Simulation summary

Crystal  Case  Functional  Remark  Switching barrier [meV per formula unit]
Mg and Ti co-doped wurtzite GaN (4.17% and 4.17% of cation sites, respectively)  zero stress, one Ga44Mg2Ti2N48 SQS supercell, best unconstrained minimum-energy path found for switching 48 f.u.  LDA  not checked against measurements  112.5